amorphous Al₂O₃ surface with an OH density of 7.2 nm⁻², reaction O-H* + Mo(NtBu)2(NMe2)2 → O-Mo(NtBu)2(NMe2)* + HNMe2 (Mo(NtBu)2(NMe2)2 = bis(tert-butylimido)bis(dimethylamido)molybdenum) at a full inhibitor layer of aniline (bound by aniline + OH* → C6H6N* + H2O; 4.5 per nm²), 1.11 nm² surface unit cell, gas-phase pressure of 10 Pa | transition-state theory on rev-vdW-DF2//r²SCAN+rVV10 (remark: not checked against measurements; a surface atom is drawn up, over an unknown barrier; crowded by its periodic images; from a constrained structure, not a true saddle; one patch of a glass that a learned potential made; the final products' energy is unknown; the slab has a lower form; with estimated vibrations) | log10 of the net rate per site in s⁻¹, ignoring competing reactions (150 °C) -127.1 | log10 of the net rate per site in s⁻¹, ignoring competing reactions (250 °C) -103.9 | log10 of the net rate per site in s⁻¹, ignoring competing reactions (350 °C) -88.1